First-principles data

Q: What does AMSET without the carriers' screening of phonons (r2SCAN's bands fitted to HSE06's, with spin-orbit coupling) give for ordered AgGa₀.₅Al₀.₅Te₂ (#82)?
A: The share of polar phonons in the pure crystal's scattering of holes at 600 K is 92 %, the ratio of the best axis's peak power factor with holes at 600 K by AMSET to the worst axis's at that doping is 1.2, the peak power factor with holes at 600 K by AMSET along the best axis is 17.8 μW/(cm K²), the conductivity with 10¹⁹ holes per cm³ at 600 K by AMSET is 60 S/cm and the mobility with 10¹⁹ holes per cm³ at 600 K by AMSET is 38 cm²/(V s).

Task: estimate the AMSET without the carriers' screening of phonons (r2SCAN's bands fitted to HSE06's, with spin-orbit coupling) result for La1 N2 P1 (#15).
Answer: share of polar phonons in the pure crystal's scattering of holes at 600 K 93 %, ratio of the best axis's peak power factor with holes at 600 K by AMSET to the worst axis's at that doping 5.5, peak power factor with holes at 600 K by AMSET along the best axis 11.7 μW/(cm K²), conductivity with 10¹⁹ holes per cm³ at 600 K by AMSET 3 S/cm and mobility with 10¹⁹ holes per cm³ at 600 K by AMSET 2 cm²/(V s)

Q: What does AMSET without the carriers' screening of phonons (r2SCAN's bands fitted to HSE06's, with spin-orbit coupling) give for Be1 Hg1 Se2 (#122)?
A: The share of polar phonons in the pure crystal's scattering of holes at 600 K is 98 %, the ratio of the best axis's peak power factor with holes at 600 K by AMSET to the worst axis's at that doping is 1.1, the peak power factor with holes at 600 K by AMSET along the best axis is 8.4 μW/(cm K²), the conductivity with 10¹⁹ holes per cm³ at 600 K by AMSET is 13 S/cm and the mobility with 10¹⁹ holes per cm³ at 600 K by AMSET is 8 cm²/(V s).

Task: estimate the AMSET without the carriers' screening of phonons (r2SCAN's bands fitted to HSE06's, with spin-orbit coupling) result for BiIrS (P213).
Answer: share of polar phonons in the pure crystal's scattering of holes at 600 K 93 %, ratio of the best axis's peak power factor with holes at 600 K by AMSET to the worst axis's at that doping 1.0, peak power factor with holes at 600 K by AMSET along the best axis 53.6 μW/(cm K²), conductivity with 10¹⁹ holes per cm³ at 600 K by AMSET 118 S/cm and mobility with 10¹⁹ holes per cm³ at 600 K by AMSET 74 cm²/(V s)